Computed values

Y2HfGeO7 in Cm, under an applied pressure of 10 GPa | DFT (r2SCAN) | calculated band gap: 3.0 eV